Computed values

At the DFT (r2SCAN) level, Zn6P3N [P42/nmc] shows a bulk modulus of 82 GPa.